Simulation summary

Zn6S4SeTe (space group P3m1) by r²SCAN -> crystal density 4.681 g/cc, average distance from each atom to its closest neighbor 2.366 Å, unit-cell edge length a 3.925 Å, c lattice constant 19.33 Å, mean distance d_avg of the 4 nearest atoms from the Zn site 2.411 Å
AgH4WNSe4 (space group I-4) by r2SCAN+D3(BJ) -> electron effective mass 2.09 m0
MnPt7 (space group I4/mmm) by AM05 -> calculated electronic band gap 0.00 eV
AgAl4 (space group R-3m), uniaxial [1-100] strain of -3.6%, laterally clamped by HISS -> density of states N(E) averaged over approximately E_F ± 0.2 eV 0.240 states/eV per atom, strain energy E_s 12.29 meV per atom, uniaxial stress (+ tensile, − compressive) -6.895 GPa